Calculated properties

| Crystal | Space group | Case | Functional | Remark | Result |
|---|---|---|---|---|---|
| amorphous In-Ga-Zn oxide (In:Ga:Zn = 1:4:1) | - | O atom (bonded to 1 In and 2 Ga; 3.28 Å from the defect) at an O vacancy holding one H (charge -1; as H on metal; the missing O was bonded to 3 Ga; nearest metals Ga at 1.6 Å, Ga at 1.7 Å, Ga at 2.1 Å, Ga at 3.4 Å and Ga at 3.5 Å) | LAK on r2SCAN geometries | such values missed their lab check; a learned potential made the glass; metals trap two of the electrons, and in HSE06 such forms are almost never as stable as charge +1 | ¹⁷O QCC (C_Q) 4.96 MHz |
| O vacancy close to the Ge(001)/HfO2 interface | - | 1.2 Å into the amorphous HfO2 from interface 1, the upper (001) face of Ge against HfO2, at a site bonded to 1 Ge + 1 Hf, Fermi level at the VBM of Ge, against O2 molecules | HISS | one site in one model; includes a wider rearrangement of the stack; the defect moves or rebonds away from this site; not converged with the cell's size; a lower structure may be missing; not checked against measurements | formation energy of the +2 charge state -0.92 eV |
| atomic P adsorbate on the Pd(100) slab | - | phosphorus in the energetically favored site, area density 1.6 nm⁻² | rev-vdW-DF2 | - | P vib. freq. (fixed host, min. of 3 modes) 186 1/cm; median of the three phosphorus vibration frequencies in the rigid-lattice approximation 382 1/cm; P vibrational frequency (highest of three modes, frozen lattice) 382 1/cm |
| arsenic vacancy (V_As) close to the interface of indium-terminated InAs(001) with Al2O3 | - | 5.1 Å from interface 1 toward the InAs bulk, top cation-terminated (001) InAs/Al2O3 boundary, bonds to 4 In | r²SCAN | one site in one model; the defect moves or rebonds away from this site; the same calculation in HSE06 missed its lab check | U_eff (q = -2) -0.03 eV |
| tetragonal SrTiO3 | I4/mcm | Tc on Ti's site, net spin 2 μB at charge +1 and 3 μB at charge 0 | r²SCAN | depends on the cell's size; may include a distortion of the host itself | ΔQ in the one-dimensional configuration coordinate diagram (+1/0) 1.32 amu^½ Å; largest atom displacement on changing charge state, +1/0 0.07 Å |
| acetylacetone (enol) adsorbed on fluorinated hexagonal La2O3(0001), with 15.0 F per nm² | - | molecularly adsorbed at 0.83 per nm² | ωB97M-V//r2SCAN+rVV10 | not checked against measurements; one of several forms of this termination; the surface is metastable, as it has a lower form | adsorbate binding energy E_b (more negative = stronger binding) -1.32 eV |
| Si(100)-2×1 with the dangling bond of every dimer atom saturated by one Cl | - | etch step (*Si)2(*SiCl)SiCl + Cl2(g) → (*Si)2SiCl2 + *SiCl2 (Cl2 breaking the Si-Si dimer bond; biaxially strained by -2%), simulation cell of 1.14 nm² | r2SCAN+rVV10 | its k-points omit Γ, so the gap may be too wide | vacuum-referenced highest occupied eigenvalue of the slab prior to the step -6.03 eV; lowest unoccupied orbital energy of the initial slab on the absolute vacuum scale -4.59 eV; highest occupied energy level of the slab relative to vacuum after the reaction step and removal of any gaseous product -5.99 eV; slab LUMO energy vs. vacuum after reaction, with any gas-phase product removed -4.56 eV |
| Mo((CH3)3CN)2(N(CH3)2)2 adsorbed on Mo(110) precovered with 14.3 Al per nm² | - | in-plane cell area 1.75 nm² | optB88-vdW//rev-vdW-DF2 | the same calculation in rev-vdW-DF2 missed its lab check on clean surfaces | adsorption energy ΔE_ads (exothermic negative) -2.21 eV; weakening of adsorption relative to the clean surface (positive if weaker) 2.47 eV |
| MoCl4 + H2O2 → Mo(OOH)Cl3 + HCl (gas-phase protonolysis) | - | - | PW6B95-D3(BJ)//ωB97X-D3(BJ) | the same calculation in ωB97M-V missed its lab check on transition metals' reaction enthalpies | heat of reaction ΔH at 298 K 0.5 kJ/mol |
| monoclinic zirconia | - | substitutional copper on the zirconium site, spin magnetic moments of 1 and 0 μB in charge states 0 and -1, respectively | r²SCAN | the spin is unsure; the host also self-traps holes; such energies were too low in their lab check | vertical photoionization energy for hole emission from charge state 0 1.66 eV |
| fluorinated (-111) surface of monoclinic HfO2 with 18.3 fluorine atoms per square nanometer | - | recoil ejection of HfF from the surface, kick 25° from the outward normal at a random open azimuth to the group HfF as a whole, which has 3 Hf-O and 4 Hf-F bonds to the surface and whose Hf lies 1.78 Å below the highest atom, 1.31 nm² cell at 0 K | r2SCAN molecular dynamics | not checked against measurements; may be off, as the trajectory didn't conserve energy well; it passes close to another atom; a weaker kick sends it skimming sideways, and might free it in the end; the threshold for a recoil of one of its atoms alone could be quite different | E_th for ejection of Hf as HfF4 12.8 eV |
| cadmium sulfide | P6_3mc | wurtzite, uniaxial tension along [2-1-10], all other stress components relaxed | r²SCAN | - | lateral strain in the [0001] direction at 1% elongation -0.2 %; lateral strain in the [0001] direction at 2.5% elongation -0.6 %; lateral strain in the [0001] direction at 5% elongation -1.3 %; lateral strain in the [0001] direction at 7.5% elongation -2.0 %; lateral strain in the [0001] direction at 10% elongation -2.8 %; lateral strain in the [0001] direction at 12.5% elongation -3.7 % |
| bare CoSi2(111), ending in a Si-Co-Si trilayer | - | ordered monolayer of the carboxylic acid C13H26O2 (R-COOH → RCOO* + ½ H2, R = dodecyl) | r2SCAN+rVV10 on rev-vdW-DF2 geometries | not checked against measurements; a small difference, which magnifies errors; at one density or more, includes a rearrangement of the surface | energy change per molecule added on taking the packing density from 4.10 to 5.47 per nm² (negative if energy is released) 0.6 eV |
| reaction cyclo[C(CH3)(SiI3)CHCHCHCH]* → cyclo[C(CH3)(SiI2)CHCHCHCH]* + I* on Si-terminated HfSi(210) (axes b < c < a) | - | - | r2SCAN+rVV10//rev-vdW-DF2 | the same calculation in rev-vdW-DF2 missed its lab check; the barrier may be too low, as DFT didn't follow the whole path; it probably has a faster way to split | transition-state energy relative to the gas-phase reactant -2.42 eV |
| interstitial O near the interface of SiO2 on the polar faces of GaN | - | 5.1 Å into the GaN from interface 2, the N face, (000-1), of GaN against SiO2, bonded to 4 Ga at charge +2, bonded to 3 Ga at charge -2 | HISS | one site in one model; the same calculation in HSE06 missed its lab check | Fermi level position above the GaN VBM where the stable charge state changes between 0 and -2 3.32 eV |
| InAl3P4 | P-43m | Pd on Al's site, an ordered alloy | DD-RSH-CAM | - | distance between Pd and its nearest neighbor P in the -2 charge state 2.39 Å; Pd dopant offset from the lattice site at q = -2 0.01 Å |
| vapor-phase BCl3 addition to CrO2Cl2 producing CrO(BCl2O)Cl3 | - | - | CCSD(T)//ωB97X-D3(BJ) | not checked against measurements; part of the path wasn't followed, so the barrier may be higher; its basis overbinds saddles with such heavy atoms, so the barrier is probably too low | ΔH_TS (298 K, singlet, step 1 of 2, vs. separated reactants) 67.1 kJ/mol |
| LiF(100) slab | - | ligand transfer F* + B(NMe2)3 → NMe2* + BF(NMe2)2, which hands NMe2 to a top Li atom (originally bonded to 5 F), surface area of 1.18 nm² per cell | rev-vdW-DF2//r2SCAN+rVV10 | r2SCAN+rVV10 missed its lab check on barriers; a lower path may exist; a surface atom is also pulled from its site; the saddle may be that of another motion | activation energy from the adsorbed state 2.83 eV; ΔE_TS (relative to the separated reactants) 2.40 eV; reverse activation energy from the adsorbed products 0.10 eV |
| non-crystalline Ga-Zn oxide of metal composition Ga:Zn = 5:1 | - | O atom (neighbours Ga at 1.85 Å (which has 4 O), Ga at 1.90 Å (4 O), Ga at 1.91 Å (5 O); 2.31 Å from the defect) at an O vacancy with one H 2.1 Å away (charge -1; as H on metal; the missing O was bonded to 3 Ga; the metals nearest to the vacant site are Ga at 1.5 Å, Ga at 1.7 Å, Ga at 2.5 Å, Ga at 3.5 Å and Zn at 3.5 Å) | HSE06 on r2SCAN geometries | such values missed their lab check; a learned potential made the glass; metals trap two of the electrons | ¹⁷O QCC (C_Q) 5.05 MHz; η_Q 0.07 |
| F on N's site with added H near the interface of Al2O3 on GaN(0001) | - | distance from interface 1 4.7 Å, within GaN, (0001) Ga-face in contact with Al2O3 | r²SCAN | one site in one model; not checked against measurements | final-minus-initial energy of the passivation reaction, exchanging atoms with molecular H2, at E_F = E_v + E_g/2 of GaN 0.56 eV |
| amorphous In-Ga oxide (In:Ga = 3:1) | - | O atom (of those within 4 Å) whose 1s level changes most at an O vacancy (charge 0) | LAK with a full core hole on r2SCAN geometries | such values missed their lab check; a learned potential made the glass; some sites may ionize in a larger cell; some sites aren't minima in HSE06; some sites include a lasting rearrangement of the glass | site-averaged oxygen K-edge X-ray absorption centroid shift (28 sites, each referenced to the same atom without the defect) -0.05 eV; shift in the center of gravity of the O K-edge absorption spectrum relative to the same atom in the defect-free structure, lowest value among 28 sites -0.45 eV; shift in the center of gravity of the O K-edge absorption spectrum relative to the same atom in the defect-free structure, highest value among 28 sites 0.36 eV; 1σ dispersion of the change in X-ray absorption centroid position at the oxygen K edge over 28 sites 0.16 eV; shift of the intensity-weighted mean energy of the oxygen K-edge absorption from the same atom's defect-free value, averaged across the 10 sites where the absorber is bound to 2 In and 1 Ga -0.05 eV; shift of the intensity-weighted mean energy of the oxygen K-edge absorption from the same atom's defect-free value, averaged across the 3 sites where the absorber is bound to 2 In and 2 Ga -0.09 eV |
| ZrCp(NMe2)3 adsorbed on fluorinated rutile SnO2(110), with 4.7 terminal F and 4.7 bridging F per nm² | - | molecularly adsorbed at 0.78 per nm² | RPBE-D3//r2SCAN+rVV10 | not checked against measurements; the gap nearly closes, so it's sensitive to the cell and method; a lower structure may have been missed; depends on the slab's thickness; at best metastable, as a reacted form is lower in r2SCAN+rVV10 | adsorbate binding energy E_b (more negative = stronger binding) -2.10 eV |
| bare Cu(111) | - | N atom (in C2H5N; bonded to 2 C, and to Cu of the surface) of the adsorbed product of the step NMe2* → MeN=CH2* + H* (earlier: NMe2 is adsorbed alone), coverage 1.14 per nm² | r2SCAN on r2SCAN+rVV10 geometries | the product may have lower forms | Bader effective charge of nitrogen in the ground state -1.25 e; net Bader charge of the core-ionized nitrogen atom, core-hole charge included -1.22 e; gain in QTAIM electron population of the adsorbate due to the core hole (exaggerates the charge transfer) 0.89 |
| zincblende gallium phosphide | F-43m | interstitial germanium (Ge_i) diffusion, path: the lowest for long-range travel, charge +2 | r²SCAN | not checked against measurements | barrier height for migration 1.28 eV |
| a-InGaZnO (In:Ga:Zn = 10:1:1) | - | O atom (bonded to 2 In and 1 Zn; 2.88 Å from the defect) at an O vacancy holding one H (charge +1; as H on metal; the missing O was bonded to 3 In and 1 Zn; nearest metals In at 2.2 Å, In at 2.3 Å, Zn at 2.7 Å, In at 2.7 Å and Zn at 3.6 Å) | HSE06 on r2SCAN geometries | such values missed their lab check; a learned potential made the glass | ¹⁷O QCC (C_Q) -6.21 MHz |
| wurtzite gallium nitride | P6_3mc | aluminum–boron complex (Al_Ga–B_Ga), charge +1, Cs symmetry, local vibrational mode: the 10th highest of 10 found about its light atoms, in a phonon gap | r²SCAN | its lab check passed, but had no case like this; further local modes may be missing | harmonic frequency 383 1/cm |
| an O vacancy with 2 N in place of 2 O beside it near the interface of amorphous La2O3 on amorphous SiO2 | - | 1.8 Å into the amorphous La2O3 from interface 1 | HSE06 | one site in one model; a metastable level; involves a charge at which two N have bonded as N2 or its anion; a lower electronic state wasn't relaxed; the defect moves or rebonds away from this site; includes a wider rearrangement of the stack; an unsure charge correction; this method missed its lab check | +4/+3 CTL referenced to the VBM of amorphous La2O3 2.76 eV |
| interstitial H in amorphous In-W-O with an In/W atomic ratio of 5/1 | - | realization no. 4 of the 165-atom cell, electron chemical potential at the CBM, atomic reference ½H2 | r²SCAN | a learned potential made the glass; not checked against measurements; includes a lasting rearrangement of the glass | energy of formation at the most favourable site as a hydroxyl group with two neighbouring trapped electrons (charge -1) -0.38 eV |
| zincblende zinc telluride | - | substitutional germanium on the zinc site, charge state 0, 1×10²⁰ defects per cm³ | HSE06 (partly with r2SCAN force constants) + T-matrix and Boltzmann transport | the same calculation in r2SCAN missed its lab check; from a small supercell, whose images affect the defect strongly | average defect scattering rate of 0.5 THz phonons from mass contrast alone 0.00032 ns⁻¹; average defect scattering rate of 1 THz phonons from mass contrast alone 0.0095 ns⁻¹; average defect scattering rate of 1.5 THz phonons from mass contrast alone 0.17 ns⁻¹; average defect scattering rate of 2 THz phonons from mass contrast alone 0.28 ns⁻¹ |
| Bi3SbTe6 | R-3m | molybdenum at an interstitial site, atomically ordered alloy | r2SCAN+rVV10 with HSE06 band edges | a lower state may be missing; a charge may not be stable; this method missed its lab check on levels | zero-phonon line energy E_ZPL for capture of a hole by the defect with charge +2 0.43 eV; lattice reorganization energy λ (h⁺ capture, initial q = +2) 0.45 eV; mean phonon energy ħω for hole capture at q = +2 12 meV; lower-bound estimate of the Huang–Rhys parameter S for hole trapping in charge state +2 39.3; classical barrier ΔE_b for non-radiative hole capture in the +2 charge state 0.00 eV |
| Zn-doped anatase TiO2 (1 Zn substituting for Ti and 1 interstitial Zn per 16 formula units) | - | most stable configuration found, fully relaxed cell, orthorhombic Pmm2, parent anatase axes with a ≤ b | LDA | the same calculation in r2SCAN+rVV10 missed its lab check; functionals give different space groups; the cell is polar, so this may be a frozen ferroelectric's response | polar soft-mode frequency ω_SM along a 54 1/cm; soft-mode frequency (E ∥ b) 220 1/cm; polar soft-mode frequency ω_SM along c 328 1/cm; a-axis soft-mode contribution normalized to the a-axis ionic dielectric constant 0.31; fractional soft-mode contribution to ε_ion along b 0.16; soft-mode share of the c-axis lattice permittivity 0.17 |
| the gas-phase dissociative electron attachment e⁻ + Y(OH)(OiPr)2 → Y(OH)(OiPr) + OiPr⁻ | - | - | B2GP-PLYP-D3(BJ)//ωB97X-D3(BJ) | not checked against measurements | thermochemical onset at 0 K 3.07 eV |